Q: What does hybrid DFT (HSE06) give for As at the Si position paired with P at the C position (As(Si)–P(C)) in 4H-SiC (No. 186) (on the hexagonal site of C and the quasi-cubic site of Si, magnetic moment 0 μB at charge +2 and 1 μB at charge +1, metastable configuration at charge +2) (remark: the same atoms are lower as another defect; one charge is never the lowest (negative U); the pair isn't bound at some charges)?
A: The double donor level (+2/+1) above E_v is 2.53 eV and the double donor level (+2/+1) below E_c is 0.61 eV.

Q: What does r²SCAN with HSE06 band edges give for Fe at the Li position (Fe(Li)) in ferroelectric LiTaO3 (remark: less sure for a partly filled d or f shell; the host's gap is unsure; this method missed its lab check)?
A: The transition level (+4/+2) above E_v is 1.36 eV, the transition level (+4/+2) below E_c is 4.08 eV, the double donor level (+2/+1) above E_v is 3.31 eV, the double donor level (+2/+1) below E_c is 2.13 eV, the donor level (+1/0) above E_v is 4.62 eV and the donor level (+1/0) below E_c is 0.82 eV.

Task: estimate the DD-RSH-CAM result for Mo on Ge's site in Ge4Se3S (P-1) (an ordered alloy, on the 2i site with 1 S + 2 Se neighbours at a mean 2.53 Å) (remark: less sure for a partly filled d or f shell; a charge may not be stable).
Answer: double acceptor level (−1/−2) above E_v 1.35 eV and double acceptor level (−1/−2) below E_c 0.07 eV

Task: estimate the G₀W₀@r²SCAN + r²SCAN+rVV10 relaxation energies result for Cu on Sb's site in orthorhombic Sb2Se3 (Pnma) (on the 4c site with 5 Se neighbours at a mean 2.84 Å) (remark: a charge may not be stable; less sure for a partly filled d or f shell; not converged with the cell's size; not checked against measurements).
Answer: double acceptor level (−1/−2) above E_v 0.43 eV

Task: estimate the hybrid DFT (HSE06) result for Al at the Hf position paired with an O monovacancy (Al(Hf)–V(O)) in monoclinic HfO2 (O site surrounded by 3 Hf atoms averaging 2.08 Å away, m_tot(q = +1) = 0 μB, m_tot(q = 0) = 1 μB).
Answer: donor level (+1/0) above E_v 4.29 eV and donor level (+1/0) below E_c 1.43 eV

Task: estimate the HSE06 on r²SCAN geometries result for an extra Mo atom in amorphous SrTiO3 (mean over cells' lowest sites) (remark: not checked against measurements; a learned potential made the glass; charge or spin leaves the guest in some cells).
Answer: triple donor level (+3/+2) above E_v 3.57 eV and double donor level (+2/+1) above E_v 3.65 eV

Q: What does HSE06 + a hydrogenic model with r²SCAN's band mass give for Sc at the Pb position (Sc(Pb)) in galena (PbS) (remark: spin-orbit coupling matters here, and is left out; less sure for a partly filled d or f shell; this method missed its lab check)?
A: The donor level (+1/0) above E_v is 0.80 eV and the donor level (+1/0) below E_c is 0.00 eV.

Q: What does r²SCAN with HSE06 band edges give for Ag at the Al position (Ag(Al)) in luzonite Ga0.75Al0.25As (ordered alloy) (remark: less sure for a partly filled d or f shell)?
A: The acceptor level (0/−1) above E_v is 0.45 eV, the acceptor level (0/−1) below E_c is 1.22 eV, the double acceptor level (−1/−2) above E_v is 0.84 eV and the double acceptor level (−1/−2) below E_c is 0.83 eV.